According to rev-vdW-DF2, subsurface interstitial O under the Ru(10-10) surface (the most weakly bound atom of an adsorbed layer of 10.1 O atoms/nm² (7 per cell), with the others left on the surface, most stable site 2.15 to 4.3 Å deep) (remark: metastable, as a structure with another adatom moved lies lower) has a maximum displacement d_max of any host atom in response to all O in the supercell of 0.35 Å and an energy needed to deform the host lattice to accommodate all O atoms in the cell of 2.81 eV.

According to rev-vdW-DF2, B/NiAl(100) (Al-terminated surface) (1.5 B atoms/nm², most stable site) has a maximal displacement magnitude among host atoms of 0.20 Å and a host strain energy E_strain of 0.18 eV.

At the rev-vdW-DF2 level, atomic O on the Si/Ti-terminated Ti5Si3(0001) surface (2.1 O atoms/nm², most stable site) shows a maximal displacement magnitude among host atoms of 0.19 Å and a host strain energy E_strain of 0.35 eV.

At the rev-vdW-DF2 level, interstitial oxygen just below the aluminum-terminated (100) surface of RuAl (the most weakly bound atom of an adsorbed layer of 5.6 O atoms/nm² (4 per cell), with the others left on the surface, most stable site up to 2.15 Å deep) (remark: metastable, as a structure with another adatom moved lies lower) shows a maximum displacement d_max of any host atom in response to all O in the supercell of 0.59 Å and an energy needed to deform the host lattice to accommodate all O atoms in the cell of 3.69 eV.

According to rev-vdW-DF2, interstitial boron just below the silicon-terminated (011) surface of PtSi (axes b < a < c, 1.3 B atoms/nm², most stable site up to 2.37 Å deep) (remark: a host atom moved far off its site) has a maximal displacement magnitude among host atoms of 1.26 Å and a host strain energy E_strain of 2.61 eV.

According to rev-vdW-DF2, the transition state for diffusion of H into the Si/Ti-terminated C54-TiSi2(131) surface (axes a < b < c, 1.4 H atoms/nm², between its most stable site up to 2.15 Å deep and that 2.15 to 4.3 Å deep) has a maximal displacement magnitude among host atoms of 0.86 Å and a host strain energy E_strain of 0.53 eV.

At the rev-vdW-DF2 level, the TS geometry for migration of atomic phosphorus into the NiSi(111) surface terminated by both Ni and Si (axes b < a < c, 1.3 P atoms/nm², between its most stable site up to 2.15 Å deep and that 2.15 to 4.3 Å deep) (remark: the saddle leads to a state with a displaced host atom) shows a maximal displacement magnitude among host atoms of 0.69 Å and a host strain energy E_strain of 2.40 eV.

At the rev-vdW-DF2 level, the transition state for diffusion of F into the Si-terminated hexagonal MoSi2(10-11) surface (the most weakly bound atom of an adsorbed layer of 5.6 F atoms/nm² (4 per cell), with the others left on the surface, between its most stable site up to 2.15 Å deep and that 2.15 to 4.3 Å deep) (remark: the saddle leads to a state with a displaced host atom) shows a maximum displacement d_max of any host atom in response to all F in the supercell of 1.20 Å and an energy needed to deform the host lattice to accommodate all F atoms in the cell of 3.69 eV.

At the rev-vdW-DF2 level, atomic N on the Si-terminated tetragonal WSi2(112) surface (the most weakly bound atom of an adsorbed layer of 4.8 N atoms/nm² (4 per cell), with the others left on the surface, most stable site) shows a maximum displacement d_max of any host atom in response to all N in the supercell of 0.50 Å and an energy needed to deform the host lattice to accommodate all N atoms in the cell of 2.16 eV.

According to rev-vdW-DF2, subsurface N_i beneath Si/Ti-terminated TiSi(210) (axes b < c < a, the most weakly bound atom of an adsorbed layer of 5.1 N atoms/nm² (5 per cell), with the others left on the surface, most stable site up to 2.15 Å deep) has a maximum displacement d_max of any host atom in response to all N in the supercell of 0.43 Å and an energy needed to deform the host lattice to accommodate all N atoms in the cell of 2.05 eV.